Computed values

Task: estimate the r2SCAN result for MgAl2GeN4 (I-42m).
Answer: max. principal κL (300 K, BTE, r2SCAN) 93.58 W/(m·K) and relative increase in r²SCAN κ_lat at T = 300 K on removing phonon-isotope scattering 13.3 %

Task: estimate the r2SCAN result for KDyTe2 (R-3m).
Answer: max. principal κL (300 K, BTE, r2SCAN) 3.25 W/(m·K)

Task: estimate the r2SCAN result for ordered HgGe0.5Si0.5P2 (I-4).
Answer: max. principal κL (300 K, BTE, r2SCAN) 2.70 W/(m·K)

Task: estimate the r2SCAN result for stannite Cu2ZnSiTe4 (I-42m) (temperature: 300, grain: 1).
Answer: max. principal κL (300 K, BTE, r2SCAN) 9.28 W/(m·K), Tr(κL)/3 of the isotopically pure material at 300 K (BTE, r2SCAN functional) 8.87 W/(m·K), four-phonon scattering rate of heat-carrying phonons normalized to their total rate at 300 K (Boltzmann equation, r2SCAN functional) 15.1 %, mean free path above which phonons carry half of the heat at 300 K (Boltzmann transport, r²SCAN) 144.0 nm, aa component of the lattice thermal conductivity tensor at 300 K (BTE with r2SCAN force constants) 9.28 W/(m·K) and BTE-calculated b-direction phonon thermal conductivity κph at 300 K in r2SCAN 9.28 W/(m·K)

Task: estimate the r2SCAN+rVV10 result for CaCdZn2Se4 (I-42m).
Answer: max. principal κL (300 K, BTE, r2SCAN) 2.84 W/(m·K)

Q: What does r2SCAN give for PbSc2S4 (Pnma)?
A: The max. principal κL (300 K, BTE, r2SCAN) is 1.58 W/(m·K) and the relative increase in r²SCAN κ_lat at T = 300 K on removing phonon-isotope scattering is 0.67 %.

Q: What does r2SCAN+rVV10 give for ordered InAs0.25P0.75 (Amm2)?
A: The max. principal κL (300 K, BTE, r2SCAN) is 37.14 W/(m·K) and the gain in phonon thermal conductivity at 300 K on removing isotope scattering (r2SCAN with a dispersion correction) is 0.36 %.

Q: What does r2SCAN give for xenotime terbium(III) phosphate?
A: The max. principal κL (300 K, BTE, r2SCAN) is 19.13 W/(m·K) and the relative increase in r²SCAN κ_lat at T = 300 K on removing phonon-isotope scattering is 0.15 %.

Task: estimate the r2SCAN result for CuZn3InS5 (C2221) (temperature: 300).
Answer: max. principal κL (300 K, BTE, r2SCAN) 13.08 W/(m·K), Tr(κL)/3 of the isotopically pure material at 300 K (BTE, r2SCAN functional) 12.19 W/(m·K), four-phonon scattering rate of heat-carrying phonons normalized to their total rate at 300 K (Boltzmann equation, r2SCAN functional) 15.2 %, mean free path above which phonons carry half of the heat at 300 K (Boltzmann transport, r²SCAN) 250.5 nm, aa component of the lattice thermal conductivity tensor at 300 K (BTE with r2SCAN force constants) 12.17 W/(m·K) and BTE-calculated b-direction phonon thermal conductivity κph at 300 K in r2SCAN 10.77 W/(m·K)

Q: What does r2SCAN give for Y3AlSe6 (Cmc21)?
A: The max. principal κL (300 K, BTE, r2SCAN) is 2.45 W/(m·K).

Q: What does r2SCAN give for Na2Zn2O3 (P43212)?
A: The max. principal κL (300 K, BTE, r2SCAN) is 3.69 W/(m·K).

Task: estimate the r2SCAN result for coesite (silicon(IV) oxide).
Answer: max. principal κL (300 K, BTE, r2SCAN) 11.65 W/(m·K)